Within r2SCAN+rVV10, the band of the N-H stretch of hydrogen-bonded NH2 bonded to two Si (2 modes per cell) at the reacting site after the step N-MoF5* + N2H4 → N-MoF4(NHNH2)* + HF (earlier: MoF6 binds at N-H and loses F as HF; one surface proton had also moved) on β-Si<sub>3</sub>N<sub>4</sub>(0001) surface terminated with 6.0 NH<sub>2</sub> and 6.0 NH per nm² (1.5 nm² supercell) (remark: such values missed their lab check in r2SCAN+rVV10; the product may have lower forms) is found to have an intensity-weighted harmonic frequency ΣI_iω_i/ΣI_i of 3114 1/cm and a harmonic freq. (deuterated, H → D) of 2274 1/cm.
Within r2SCAN+rVV10, the band of the Ge-B stretch of BH2 bonded to Ge (one mode per cell) at the reacting site after the step BH3(g) → BH2* + H* (at neighbouring atoms of two dimers in one row (bare Si and bare Ge)) on clean (2 × 1) Si(001) surface (2.4 nm² supercell) (remark: the product may have lower forms) is found to have a harmonic vibrational frequency of 572 1/cm and a harmonic freq. (deuterated, H → D) of 528 1/cm.
Within r2SCAN+rVV10, the band of the O-H stretch of hydrogen-bonded OH bonded to two Hf (3 modes per cell) on hydroxylated monoclinic HfO2(-111), with 2.3 terminal OH and 2.3 bridging OH per nm² (1.3 nm² cell) (remark: such values missed their lab check in r2SCAN+rVV10) is found to have an intensity-weighted harmonic frequency ΣI_iω_i/ΣI_i of 3112 1/cm and a harmonic freq. (deuterated, H → D) of 2270 1/cm.
The (F<sub>i</sub>–H<sub>i</sub>) defect complex in bixbyite In<sub>2</sub>O<sub>3</sub> (Ia-3) (charge 0, C1 symmetry, local vibrational mode: the 3rd highest of 6, a bend or wag of H across its bond to O) was studied in PBEsol at r2SCAN's lattice, where its harmonic frequency equals 877 1/cm.
Within PBEsol at r2SCAN's lattice, C on O's site next to Mg on Si's site in alpha-quartz SiO2 (P3221) (charge 0, C1 symmetry, local vibrational mode: the only one, mainly a stretch of O-C) (remark: its lab check passed, but had no case like this; the ground state's spin is unsure; may lie within the host's longitudinal optical band) is found to have a harmonic frequency of 1322 1/cm.
Al on Y's site next to interstitial H in cubic Y2O3 (Ia-3) (charge +1, C1 symmetry, local vibrational mode: the highest of 6, mainly a stretch of O-H) was studied in RPBE at r2SCAN's lattice (remark: the structure may be metastable in r2SCAN; rough, as the stretch pulls hard on its neighbours), where its harmonic frequency equals 3149 1/cm.
Within r2SCAN meta-GGA, the (B<sub>C</sub>–O<sub>C</sub>) defect complex in 4H-SiC (4H polytype, charge +1, Cs symmetry, local vibrational mode: the only one, mainly a stretch of Si-B) (remark: may lie within the host's longitudinal optical band) is found to have a harmonic frequency of 983 1/cm, a mode wavenumber in the harmonic approximation (defect B as B-10 rather than B-11) of 1016 1/cm and an ω<sub>harm</sub> (²⁸Si → ³⁰Si at one Si 1.85 Å from defect B) of 978 1/cm.
Within HSE06 at r2SCAN's lattice, the (Li<sub>Ga</sub>–N<sub>O</sub>) defect complex in β-Ga<sub>2</sub>O<sub>3</sub> (C2/m) (charge 0, at a 6-fold site of Ga and a 3-fold site of O, C1 symmetry, local vibrational mode: the only one, mainly a stretch of O-N) (remark: its lab check passed, but had no case like this) is found to have a harmonic frequency of 1157 1/cm.
Within DFT (PBEsol), the band of the antisymmetric deformation of SiH3 bonded to Ge (4 modes per cell) at the reacting site after the step Si2H6(g) → SiH3* + SiH3* (at the two atoms of one dimer (bare Ge and bare Ge)) on (001) face of germanium (2×1 structure, rest of the surface covered with H) (2.6 nm² supercell) (remark: the product may have lower forms) is found to have an intensity-weighted harmonic frequency ΣI_iω_i/ΣI_i of 885 1/cm.
Within DFT (PBEsol), the band of the symmetric Ir-O stretch of O bonded to three Ir (4 modes per cell) on Ir(111), with a quarter layer of O in fcc hollows (2×2) (1.0 nm² supercell) (remark: such values missed their lab check in r2SCAN+rVV10) is found to have an intensity-weighted harmonic frequency ΣI_iω_i/ΣI_i of 529 1/cm.
Within ωB97X-D3(BJ), gaseous WOI2 (name: diiodooxotungsten) is found to have a harmonic frequency ω_1 (of 6 modes, lowest first) of 53 1/cm, a harmonic frequency ω_2 (of 6 modes, lowest first) of 83 1/cm, a harmonic frequency ω_3 (of 6 modes, lowest first) of 167 1/cm, a harmonic frequency ω_4 (of 6 modes, lowest first) of 206 1/cm, a harmonic frequency ω_5 (of 6 modes, lowest first) of 269 1/cm and a harmonic frequency ω_6 (of 6 modes, lowest first) of 1085 1/cm.
gaseous SnCl2Br⁺ (singlet, cation of: bromodichlorotin) was studied in ωB97X-D3(BJ), where its harmonic frequency ω_1 (of 6 modes, lowest first) equals 84 1/cm, its harmonic frequency ω_2 (of 6 modes, lowest first) equals 103 1/cm, its harmonic frequency ω_3 (of 6 modes, lowest first) equals 105 1/cm, its harmonic frequency ω_4 (of 6 modes, lowest first) equals 308 1/cm, its harmonic frequency ω_5 (of 6 modes, lowest first) equals 446 1/cm and its harmonic frequency ω_6 (of 6 modes, lowest first) equals 474 1/cm.
Within ωB97X-D3(BJ), gaseous Pd(CO)⁺ (doublet, cation of: carbonylpalladium) is found to have a harmonic frequency ω_1 (of 4 modes, lowest first) of 290 1/cm, a harmonic frequency ω_2 (of 4 modes, lowest first) of 291 1/cm, a harmonic frequency ω_3 (of 4 modes, lowest first) of 322 1/cm and a harmonic frequency ω_4 (of 4 modes, lowest first) of 2332 1/cm.
gaseous ZrF(OH)⁺ (doublet, cation of: fluoro(hydroxo)zirconium) was studied in ωB97X-D3(BJ), where its harmonic frequency ω_1 (of 6 modes, lowest first) equals 134 1/cm, its harmonic frequency ω_2 (of 6 modes, lowest first) equals 434 1/cm, its harmonic frequency ω_3 (of 6 modes, lowest first) equals 482 1/cm, its harmonic frequency ω_4 (of 6 modes, lowest first) equals 725 1/cm, its harmonic frequency ω_5 (of 6 modes, lowest first) equals 813 1/cm and its harmonic frequency ω_6 (of 6 modes, lowest first) equals 3878 1/cm.
Within RPBE at r2SCAN's lattice, a vacancy of O next to interstitial H in rutile SnO2 (P42/mnm) (charge +1, C2v symmetry, local vibrational mode: the 2nd highest of 3) (remark: the H fills the vacancy) is found to have a harmonic frequency of 884 1/cm.
Within RPBE at r2SCAN's lattice, interstitial H in HfSiO4 (I41/amd) (charge +1, C1 symmetry, local vibrational mode: the 3rd highest of 4, a bend or wag of H across its bond to O, in a phonon gap) (remark: its lab check passed, but had no case like this) is found to have a harmonic frequency of 834 1/cm.